Computed values

r2SCAN meta-GGA gives the Hf3BN2 (103) surface [#71] a vacuum work function of 3.19 eV. r2SCAN meta-GGA gives Ca3Al8ZrO16 [#8] (spin polarization neglected) a mean atomic volume of 10.2 Å³ per atom. an optimally tuned hybrid with spin-orbit coupling gives Ga3AsTe2Se [#8] a calculated bandgap of 1.54 eV. r2SCAN+rVV10 predicts that Dy4HgSe2 [#166] has a mass per unit volume of 9.16 g cm⁻³, a ΔE vs. competing phases of 90 meV per atom and a density of states at the Fermi level of 0.43 per eV per atom. r2SCAN meta-GGA gives ZnGaAlS4 [#82] a shear modulus of 31 GPa and an E-modulus of 78 GPa. r2SCAN meta-GGA gives DyFe4Al8 [I4/mmm] a mass per unit volume of 5.29 g cm⁻³, a ΔE vs. competing phases of -28 meV per atom and a density of states at the Fermi level of 0.47 per eV per atom. r2SCAN+rVV10 gives Cu2Pd3Se4 [P21/c] a magnetic moment of 0.00 μB/atom. r2SCAN+rVV10 gives LaNiSn2 [#63] a calculated bandgap of 0.00 eV. r2SCAN meta-GGA gives CuHg2GaSe4 [I-42m] a ΔE for the lowest-energy site swap of two unlike atoms of 0.06 eV. r2SCAN meta-GGA gives Pa3Pd7P4 [#12] a mass per unit volume of 10.97 g cm⁻³, a ΔE vs. competing phases of 10 meV per atom, a cohesive energy per atom of 5.27 eV per atom and a density of states at the Fermi level of 0.78 per eV per atom. r2SCAN+rVV10 predicts that CaRhBi2 [#63] has a shear modulus of 20 GPa and an E-modulus of 55 GPa. DD-r2SCANH with spin-orbit coupling predicts that ordered Cd0.5Zn0.5S [#115] has a calculated bandgap of 3.04 eV. r2SCAN+rVV10 predicts that the (102) surface of Cu2BeSiTe4 [I-42m] has a specific surface energy of 0.54 J/m^2. r2SCAN meta-GGA predicts that Ta2Nb3B6 [#65] has an elongation of the equilibrium crystal habit of 1.03, a Wulff shape flatness of 1.03, a weighted surface energy of the Wulff shape of 3.14 J/m^2, a formation energy ΔEf for a 5 nm crystallite of -0.585 eV per atom and an ECS sphericity of 0.94. r2SCAN meta-GGA predicts that BaMgNi2 [#51] has a mean atomic volume of 22.0 Å³ per atom. r2SCAN meta-GGA gives Zn2Ti3O8 [#186] a magnetic moment of 0.00 μB/atom. r2SCAN meta-GGA predicts that a neutral Cu vacancy in YCuTe2 [P2/m] (Cu-rich) has a defect formation enthalpy ΔHf of -0.09 eV. r2SCANh predicts that La7LuAg8O16 [#2] has a calculated bandgap of 3.93 eV. DD-r2SCANH with spin-orbit coupling gives Ba2ThO4 [#55] a DD-r2SCANH minimum direct gap minus fundamental gap of 0.20 eV. the study of adsorption in the RPA (on RPBE's orbitals and structures) gives the Pd2SnAs (100) surface [#14] (sites: 2) an energy of on-top CO relative to the most favourable alternative site in the random-phase approximation of -0.47 eV. In experiments on KCl (Fm-3m), the density is 2 g/cm³ (sylvite, specific gravity, rounded) and the cohesive energy is 3.2 eV per atom. r2SCAN+rVV10 gives rock-salt muriate of potash a mass per unit volume of 2.04 g cm⁻³, a ΔE vs. competing phases of -344 meV per atom and a cohesive energy per atom of 3.41 eV per atom. r2SCAN meta-GGA gives Ni3CuO [#221] (remark: with most of the surface rearranged) an elongation of the equilibrium crystal habit of 1, a Wulff shape flatness of 1, a weighted surface energy of the Wulff shape of 1.213 J/m^2 and a formation energy ΔEf for a 5 nm crystallite of -0.054 eV per atom. r2SCAN+rVV10 predicts that a neutral Zn vacancy in Ag2ZnSnTe3S [Cm] (Zn-rich) has a defect formation enthalpy ΔHf of 1.68 eV. HSE06 hybrid DFT gives FeVTe2 [#164] a magnetic moment of 0.00 μB/atom. r2SCAN meta-GGA predicts that ErCd3 [#63] has a shear modulus of 30 GPa and an E-modulus of 78 GPa. DFT (PBEsol) gives ScZr3N [#221] a mass per unit volume of 6.00 g cm⁻³, a ΔE vs. competing phases of 63 meV per atom and a density of states at the Fermi level of 0.94 per eV per atom. r2SCANh gives Ag16MgBe7Ge8S32 [#82] a mean atomic volume of 20.0 Å³ per atom. HSE06 hybrid DFT gives ordered Cd0.75Zn0.25S [#31] a calculated bandgap of 2.38 eV. r2SCAN meta-GGA gives the Ac2Ir (102) surface [#62] a specific surface energy of 0.56 J/m^2. r2SCAN+rVV10 predicts that Pb2CoWO6 (lead cobalt tungstate) [#12] has a m*_DOS,e of 1.32 m₀, a valence-band DOS effective mass of 7.37 m₀, a smallest splitting between the lowest and next conduction bands near the conduction band minimum of 0.64 eV, a lightest principal electron mass of 1.15 m₀, a m*e along the heaviest axis of 2.00 m₀ and an absolute CBM offset between spin channels of 0.00 eV. r2SCAN meta-GGA gives Mn2Ge [P63/mmc] a formation energy from the elements of -0.14 eV per atom. r2SCAN+rVV10 predicts that HfTi3N2 [Amm2] has a formation energy from the elements of -1.46 eV per atom.